Calculated properties

CaB2O4 (P21/c) by a learned potential, harmonic, on a structure that the potential relaxed and DFT didn't → minimum optical mode frequency at Γ from a machine-learning force field (MLFF, imaginary modes negative) 84 cm⁻¹, highest zone-centre mode wavenumber from an ML force field neglecting LO/TO splitting 1187 cm⁻¹, lowest phonon frequency at cell-doubling wavevectors from a machine-learning potential (negative if imaginary) 82 cm⁻¹, frequency of the most unstable phonon mode with a machine-learned interatomic potential (negative, or 0 if all modes are stable) 0 cm⁻¹, highest phonon frequency from a machine-learned interatomic potential 1247 cm⁻¹, average phonon frequency from a machine-learning interatomic potential 607 cm⁻¹
KBaGaIrO6 (F-43m) by a learned potential, harmonic, on a structure that the potential relaxed and DFT didn't → minimum optical mode frequency at Γ from a machine-learning force field (MLFF, imaginary modes negative) 149 cm⁻¹, highest zone-centre mode wavenumber from an ML force field neglecting LO/TO splitting 799 cm⁻¹, lowest phonon frequency at cell-doubling wavevectors from a machine-learning potential (negative if imaginary) 92 cm⁻¹, frequency of the most unstable phonon mode with a machine-learned interatomic potential (negative, or 0 if all modes are stable) 0 cm⁻¹, highest phonon frequency from a machine-learned interatomic potential 799 cm⁻¹, average phonon frequency from a machine-learning interatomic potential 311 cm⁻¹
Ga2TiO5 (C2/c) by a learned potential, harmonic, on a structure that the potential relaxed and DFT didn't → minimum optical mode frequency at Γ from a machine-learning force field (MLFF, imaginary modes negative) 90 cm⁻¹, highest zone-centre mode wavenumber from an ML force field neglecting LO/TO splitting 793 cm⁻¹, lowest phonon frequency at cell-doubling wavevectors from a machine-learning potential (negative if imaginary) 62 cm⁻¹, frequency of the most unstable phonon mode with a machine-learned interatomic potential (negative, or 0 if all modes are stable) 0 cm⁻¹, highest phonon frequency from a machine-learned interatomic potential 884 cm⁻¹, average phonon frequency from a machine-learning interatomic potential 392 cm⁻¹
Si5As6H2 (I-43m) by a learned potential, harmonic, on a structure that the potential relaxed and DFT didn't → minimum optical mode frequency at Γ from a machine-learning force field (MLFF, imaginary modes negative) 55 cm⁻¹, highest zone-centre mode wavenumber from an ML force field neglecting LO/TO splitting 2186 cm⁻¹, lowest phonon frequency at cell-doubling wavevectors from a machine-learning potential (negative if imaginary) 34 cm⁻¹, frequency of the most unstable phonon mode with a machine-learned interatomic potential (negative, or 0 if all modes are stable) 0 cm⁻¹, highest phonon frequency from a machine-learned interatomic potential 2188 cm⁻¹, average phonon frequency from a machine-learning interatomic potential 378 cm⁻¹